Computed values

| crystal | space group | case | functional | remark | ⁹¹Zr isotropic hyperfine coupling constant [MHz] |
|---|---|---|---|---|---|
| monoclinic ZrO2 | P21/c | Nb on Zr's site next to interstitial O, charge 0, spin 1/2, about C1 symmetry, nucleus: Zr with 8 O at 2.05 to 2.38 Å, 2.19 Å from the atom with the most spin | DD-PBE0 on HSE06 geometries | this charge is never the stable one; the isotropic part is numerically unsure by about 3 MHz; the isotropic part lacks core polarization | 11.6 |
| ordered Hf0.5Zr0.5O2 | #7 | point defect W_{Hf}, polar orthorhombic phase, Hf and Zr in alternate (001) planes, charge -2, spin 1, about C1 symmetry, nucleus: Zr with 7 O at 2.04 to 2.27 Å, 3.42 Å from the atom with the most spin | r2SCAN on HSE06 geometries | hardly checked against measurements for such a metal; this charge is never the stable one; the isotropic part is numerically unsure by about 3 MHz; the isotropic part lacks core polarization; in a test radical the isotropic part was over 25% off the all-electron value | -7.14 |